DFT results

When an O atom (of a hydroxyl; neighbours Zn at 2.07 Å (which has 5 O), Zn at 2.09 Å (5 O), In at 2.26 Å (7 O); H at 0.988 Å; 0.99 Å from the defect) at interstitial H (charge +1; as a hydroxyl; nearest metals Zn at 2.2 Å, Zn at 2.4 Å, Zn at 2.7 Å, In at 2.7 Å and In at 2.9 Å) in am-InGaZnO4 is calculated with LAK with a full core hole on r2SCAN geometries (remark: such values missed their lab check; a learned potential made the glass), the O K-edge XAS onset shift vs. the same atom in the defect-free structure is 1.76 eV and the defect-induced shift of the same atom's O K-edge absorption centroid is 0.63 eV.